Calculated properties

## single Hf_ad on clean NiSi(010) (standard Pnma setting, b shorter than a and c)
r2SCAN+rVV10 results
remark: a lower site may have been missed; the thin slab distorts; the surface is metastable, as it has a lower form
dTS(ad–Ni), shortest, lowest-barrier hop: 2.55 angstrom
height h at the TS of the most favorable hop, above the top atom of the clean surface: 0.84 angstrom
Bader charge at the transition state for the most favourable hop: 1.48 e
absolute Hirshfeld spin moment of the adatom at the saddle point of the easiest hop: 0.00 μ_B